- InGeTe2 in R-3m: r2SCAN+rVV10 formation energy -0.19 eV/atom
- CuPS3 in P42/mnm, no. 136: r²SCAN formation energy -0.31 eV/atom